formula, space group, system, theory, remark, Al 2p BE shift vs. pristine crystal [eV]
alpha-Al2O3, R-3c, "Ru on Al's site, charge -1, atom: Al with 6 O at 1.80 to 2.00 Å, 3.3 Å from the defect", HSE06 ΔSCF on r2SCAN geometries, "such values missed their lab check, which had only other elements", -0.54